Q: What does rev-vdW-DF2 give for subsurface interstitial H under the Rh(111) surface (1.8 H atoms/nm², most stable site up to 2.15 Å deep)?
A: The maximal displacement magnitude among host atoms is 0.10 Å and the host-lattice distortion energy E_dist is 0.15 eV.